Simulation summary

According to PET-OMAD-S+D3(BJ) (machine-learned potential), Bi8TeSe5 in P2/m (remark: doubtful) has an energy of mixing ΔE_mix (reference states: Bi₄Te₃ and Bi₄Se₃, both in space group R-3m) of 11.03 meV/atom.